Crystal & Symmetry & System & Functional & Volume per atom [Å^3/atom] \\
\hline
VBr₂I & Ama2 & moments aligned in the same direction & vdW-DF2 & 33.4 \\